First-principles data

Within r2SCAN meta-GGA, the In_Cd-Ag_Cd associate in zinc-blende cadmium telluride (charge 0, atom: In with 4 Te at 2.80 to 2.84 Å, part of the defect) is found to have a ground-state Bader charge of In of 0.82 e.